First-principles data

formula, space group, theory, remark, hole conductivity effective mass (directional harmonic mean) [mₑ]
ordered Cd0.4Hg0.4Zn0.2S, "Cm, #8", PBEsol+D3, -, 0.192
K2AuI3Br2, "P-1, #2", DFT-r2SCAN, doubtful, 0.165